Computed values

formula & symmetry & case & method & density of states within about 0.2 eV of the Fermi level [states/eV per atom] \\
\hline
Lu(0001) & P6$_{3}$/mmc, No. 194 & 21.9 Å thick film & WC & 2.031 \\